Calculated properties

r2SCAN gives LaPt2Sn in P63/mmc a formation energy from the elements of -1.01 eV/atom.
r²SCAN+rVV10 predicts that orthorhombic Ba2HoInS5 in Cmc2_1, #36 has a formation energy from the elements of -2.06 eV/atom.
r2SCAN predicts that monoclinic Fe2Pd5Au5 in C2/m, #12 has a formation energy from the elements of -0.09 eV/atom.
r2SCAN predicts that tetragonal MgNbRh2 in I4/mmm, #139 has a formation energy from the elements of -0.55 eV/atom.